Calculated properties

Within r²SCAN, Ba2SrSnHf4O12 (I4/mmm) is found to have an electron effective mass of 0.95 m0.

The (010) surface plane of FeB-type hafnium monosilicide (Pnma) (5.7 Å thick) was studied in GGA-PBE, where its vacuum work function equals 3.80 eV.

Within PET-OMat-S (machine-learned potential), rhombohedral Al3Cu4 (R-3m) is found to have an atomic volume of 13.6 Å³ per atom.

Within GGA-PBEsol, Ge substituting for Sb in half-Heusler NiMnSb (F-43m) (12.5% Ge) is found to have a near-Fermi-level density of states (DOS, window half-width ≈ 0.4 eV) of 0.304 states/eV per atom, a degree of spin polarisation around E_F of 69.32 %, a net spin magnetisation per cell of 31 μ_B and a highest spin moment of any atom of 3.615 μ_B.